Calculated properties

At the r2SCAN level, Sn at the coincidence interface of Cu(111) with W(110) (most stable site, one solute atom per 1.11 nm², matched at 10:8 surface cells, rotated by 5.3°, W strained by -0.3% and -2.3%) (remark: an idealized interface, with no sites tried inside the W) shows a solute-to-nearest-Cu distance for the Sn solute of 2.56 angstrom, a solute-to-nearest-W distance for the Sn solute of 2.78 angstrom, a Bader charge of the Sn solute of 0.20 e and a volume of the Voronoi polyhedron around the Sn solute of 13.7 Å^3.